Simulation summary

compound  space group  case  functional  remark  nuclear quadrupole coupling constant (NQCC) of gallium-69 [MHz]  net spin within the atom's Voronoi cell [electrons]
IGZO (InGaZnO4)  P2/m  Si_{Ga}-V_{Ga} pair, Ga and Zn ordered in rows, charge -1, spin 1/2, about C1 symmetry, nucleus: Ga with 5 O at 1.85 to 2.20 Å, 1.89 Å from the atom with the most spin  PBEsol on HSE06 geometries  this charge is never the stable one  -12.9  -0.006
wurtzite gallium(III) nitride  P6_3mc  Cr_{Ga}, charge +1, spin 1, about C3v symmetry, nucleus: Ga with 4 N at 1.94 to 1.99 Å, 3.2 Å from the atom with the most spin, mean of 3 alike  r²SCAN on HSE06 geometries  -  13.5  0.007
beta-Ga2O3  C2/m  N on O's site next to a vacancy of Ga, charge -1, spin 1/2, on the Ga site with 4 O at a mean 1.84 Å and the O site with 3 Ga at a mean 1.87 Å, about C1 symmetry, nucleus: Ga with 5 O at 1.89 to 2.05 Å, 3.69 Å from the atom with the most spin  r²SCAN on HSE06 geometries  this charge is never the stable one  22.1  0.007